1. MAX-phase V2CGa: SOGGA11 mean density of states in a window of roughly ±0.2 eV centred on EF 0.639 states/eV per atom
2. Au3NbSe2Te2 in Cmm2: SOGGA average electron effective mass 0.27 mₑ
3. Zr4InGeN2 in P-6m2: HSE06 average volume per atom 16.5 Å³ per atom
4. Hg3S2Se in Cmc2_1: Stillinger-Weber (force field) average volume per atom 26.1 Å³ per atom